First-principles data

We ran LDA on NiFe3B2 (Cmcm, #63) and found that its magnetization M is 1.04 Bohr magnetons per atom.